Computed values

When a Li-on-Hf substitution in ordered Hf0.5Zr0.5O2 in Cmmm, orthorhombic is calculated with r2SCAN (remark: this charge state isn't settled), the distance from the Li atom to its nearest neighbour, O (charge 0) is 1.88 Å, the displacement of the Li atom from the lattice site (charge 0) is 0.46 Å, the distance from the Li atom to its nearest neighbour, O (charge -2) is 2.12 Å and the displacement of the Li atom from the lattice site (charge -2) is 0.10 Å.
When a Li interstitial defect in tetragonal barium titanate is calculated with r2SCAN (remark: the perfect host is probably unstable at 0 K), the distance from the Li atom to its nearest neighbour, O (charge +1) is 1.91 Å.